First-principles data

restructured fluorinated hexagonal-La$_2$O$_3$(0001) slab with F, after exchanging 5.0 O per nm² for 2 F each, 1.20 nm² supercell | HSE06//r2SCAN+rVV10 | valence-band maximum (VBM) of the upper half-slab on the absolute vacuum scale: -7.74 eV | E$_{CBM}$ − E$_{vac}$ for the slab's top half: -1.05 eV
hydroxylated α-Al2O3(1-102), with 4.1 terminal OH and 4.1 bridging OH per nm², after adsorbing 6.6 HF per nm², 1.22 nm² supercell | r2SCAN+rVV10 (remark: a rebuilt layer, which a real surface needn't reach; the starting surface has a lower form) | valence-band maximum (VBM) of the upper half-slab on the absolute vacuum scale: -6.71 eV | E$_{CBM}$ − E$_{vac}$ for the slab's top half: -0.89 eV
hydroxylated rutile SnO$_2$(110) slab (OH_t = 4.7 nm⁻², OH_b = 4.7 nm⁻²) after OH→Br exchange of 0.8 nm⁻², 1.29 nm² supercell | HSE06//r2SCAN+rVV10 (remark: sensitive to the slab's thickness) | valence-band maximum (VBM) of the upper half-slab on the absolute vacuum scale: -7.96 eV | E$_{CBM}$ − E$_{vac}$ for the slab's top half: -5.18 eV
Si$_{0.5}$Ge$_{0.5}$(100)-(2×1), with one H on each dimer atom, after adsorbing 3.3 HF per nm², 1.23 nm² supercell | r2SCAN+rVV10 (remark: a rebuilt layer, which a real surface needn't reach; one random arrangement of the alloy; this method missed its lab check on level shifts) | valence-band maximum (VBM) of the upper half-slab on the absolute vacuum scale: -5.55 eV | E$_{CBM}$ − E$_{vac}$ for the slab's top half: -3.96 eV
initially bare Si(111), with adatoms and rest atoms (2×2), after adsorbing 7.8 HBr per nm², 1.53 nm² cell | r2SCAN+rVV10 (remark: a rebuilt layer, which a real surface needn't reach; this method missed its lab check on level shifts) | valence-band maximum (VBM) of the upper half-slab on the absolute vacuum scale: -5.75 eV | E$_{CBM}$ − E$_{vac}$ for the slab's top half: -4.39 eV
bare ZrO$_2$(001) (monoclinic, rearranged, 0.9 O replaced per nm², 2 Br added per O removed), 1.07 nm² supercell | HSE06//r2SCAN+rVV10 | valence-band maximum (VBM) of the upper half-slab on the absolute vacuum scale: -8.30 eV | E$_{CBM}$ − E$_{vac}$ for the slab's top half: -3.46 eV
initially clean m-WO$_3$(001) with an adsorbed HCl density of 0.9 × 10¹⁴ cm⁻², 1.08 nm² supercell | HSE06//r2SCAN+rVV10 | valence-band maximum (VBM) of the upper half-slab on the absolute vacuum scale: -8.77 eV | E$_{CBM}$ − E$_{vac}$ for the slab's top half: -6.65 eV
Cl-capped Ge(111) (Cl:Ge = 1:1 in the top layer) carrying 14.4 adsorbed O per nm², 1.25 nm² supercell | HSE06//r2SCAN+rVV10 (remark: a rebuilt layer, which a real surface needn't reach; r2SCAN+rVV10 missed its lab check on level shifts) | valence-band maximum (VBM) of the upper half-slab on the absolute vacuum scale: -6.60 eV | E$_{CBM}$ − E$_{vac}$ for the slab's top half: -4.79 eV